| Crystal | Symmetry | Functional | Remark | Result | measured |
|---|---|---|---|---|---|
| TlAl3S5 | No. 12 | HSE06 hybrid DFT | - | theoretical bandgap energy 2.67 eV | - |
| Rb2Pb2S3 | C2/c | r2SCAN+rVV10 | - | Bader volume averaged over Rb sites 28.6 Å^3; Bader volume averaged over Pb sites 30.9 Å^3; Bader volume averaged over S sites 34.4 Å^3 | - |
| YCuAg | No. 12 | r2SCAN meta-GGA | - | zz component of the Y electric-field-gradient tensor in its principal axis system -1.86 ×10²¹ V/m²; EFG asymmetry parameter η at the Y site 0.99; zz component of the Cu electric-field-gradient tensor in its principal axis system 5.54 ×10²¹ V/m²; EFG asymmetry parameter η at the Cu site 0.80; Cu quadrupolar coupling constant CQ (absolute value) 29.4 MHz; highest Cu NQR frequency 16.2 MHz | - |
| K2CdZn2S4 | C2/m | r2SCAN+SOC | - | spin splitting ΔEVB 0.00 meV; linear-in-k valence-band spin-splitting parameter 0.00 eV Å; energy separation of the spin-split conduction bands 0.00 meV; spin-splitting parameter α of the conduction band 0.00 eV Å | - |
| CsYCuBr5 | No. 15 | r2SCAN+rVV10 | - | electron effective mass me* at 10° from c 0.52 mₑ; effective electron mass in the b direction 1.1 mₑ; conduction-band effective mass 10° off the bc-plane normal 1.4 mₑ | - |
| C4H14F5N2Sc | No. 72 | r2SCAN+SOC | - | spin splitting ΔEVB 0.00 meV; linear-in-k valence-band spin-splitting parameter 0.00 eV Å; energy separation of the spin-split conduction bands 0.00 meV; spin-splitting parameter α of the conduction band 0.00 eV Å | - |
| Tl3Ca2PaSe6 | No. 12 | r2SCAN+rVV10 shifted to the HSE06 gap | - | index of refraction along a at a wavelength of 589 nm 2.80; b-axis refractive index at 589 nm 2.81; index of refraction at 589 nm for light polarized perpendicular to the ab-plane 2.98 | - |
| Ca2LaAgSe4 | No. 10 | r2SCAN+rVV10 | - | m*_DOS (electrons) 0.93 mₑ; effective density of states at the conduction band edge at room temperature 2.3e+19 per cm³; energy of the next conduction band above the lowest one 1.27 eV; hole effective mass 1.0 mₑ; hole DOS mass mdh 2.2 mₑ; valence band effective density of states Nv at room temperature 8.1e+19 per cm³ | - |
| BaCaNi | No. 11 | r2SCAN+rVV10 | - | lightness (L*) 75; CIE a* 5; CIELAB b* -3; metric chroma C*ab 6 | - |
| Mg2TiPt9 | No. 123 | r2SCAN meta-GGA | - | unscreened Drude plasma frequency ħω_p 4.82 eV; minimum unscreened ħω_p over polarizations 4.35 eV; energy of the lowest plasmon mode 21.17 eV; −ε1/ε2 at 633 nm 0.00; solar energy absorption of an opaque layer 36 %; luminous transmittance of a 10 nm thick film 11 % | - |
| Cs2NaLuI6 | No. 225 | r2SCAN+SOC | - | r2SCAN-calculated gap including spin-orbit effects 3.56 eV | - |
| CdHf2TeO8 | No. 65 | r2SCAN shifted to the HSE06 gap | - | long-wavelength index of refraction 1.97; high-frequency dielectric constant 3.90; 589 nm refractive index 2.01; Δn (long-wavelength limit) 0.091; birefringence at 589 nm 0.092; Vd 41 | - |
| TbAgSe2 | I41md | r2SCAN meta-GGA | 4f levels left out | formation energy relative to the convex hull 39 meV per atom; calculated density 7.09 g/cm3 | TbAgSe2 (tetragonal, AgYbS2 type, I41md): density 7.17 g/cm³ (X-ray) |
| NbNi3Pd2 | No. 65 | r2SCAN meta-GGA | - | Bader volume averaged over Nb sites 12.2 Å^3; Bader volume averaged over Ni sites 11.7 Å^3; Bader volume averaged over Pd sites 15.5 Å^3 | - |
| Ca2GaBi4 | No. 139 | r2SCAN+rVV10 | - | lightness (L*) 88; CIE a* -1; CIELAB b* 3; metric chroma C*ab 4 | - |
| CsErZnSe3 | No. 63 | r2SCAN+rVV10 | - | heat of formation -1.66 eV/atom | - |
| LaAgSn2Se4 | P2/m | r2SCAN+rVV10 | - | effective electron mass in the b direction 0.21 mₑ; conduction-band effective mass 16° off the bc-plane normal 0.39 mₑ; electron effective mass me* at 16° from c 1.4 mₑ | - |
| YNi4P2 | No. 136 | r2SCAN meta-GGA | - | plasma frequency 2.72 eV; r.m.s. Fermi speed 2.24 ×10⁵ m/s; resistivity–mean free path product (ρλ) 16.6 ×10⁻¹⁶ Ω m²; min. plasma freq. 2.51 eV; max. plasma freq. 3.09 eV; best-axis ρλ 13.2 ×10⁻¹⁶ Ω m² | - |
| PaNpO4 | No. 166 | r2SCAN meta-GGA | - | m*_DOS (electrons) 5.9 mₑ; effective density of states at the conduction band edge at room temperature 3.6e+20 per cm³; energy offset of the next same-spin conduction band 0.00 eV; hole effective mass 9.8 mₑ; hole DOS mass mdh 7.5 mₑ; valence band effective density of states Nv at room temperature 5.1e+20 per cm³ | - |
| MnFeIr2 | No. 123 | r2SCAN meta-GGA | - | DOS(EF) (with SOC) 0.44 per eV per atom; cohesive energy with SOC 5.45 eV/atom | - |
| Ta7Te12 | No. 12 | r2SCAN+rVV10 | - | DOS(EF) (with SOC) 0.44 per eV per atom | - |
| Cu2TiGa | Fm-3m | r2SCAN meta-GGA | - | G-modulus 52.5 GPa; modulus of elasticity in tension 141 GPa; Poisson's ratio 0.34; calculated density 7.67 g/cm3; hydrostatic bulk modulus 151 GPa; universal elastic anisotropy (AU) 4.3 | - |
| Sr2LaMg | No. 99 | r2SCAN meta-GGA | - | ε″ (interband, 0.5 eV) 38; ε″ (interband, 0.75 eV) 42; ε″ (interband, 1 eV) 40; ε″ (interband, 1.25 eV) 23; ε″ (interband, 1.5 eV) 22; ε″ (interband, 2 eV) 11 | - |
| ZrPd2Pt | Cmcm | r2SCAN meta-GGA | - | incompressibility 202 GPa | - |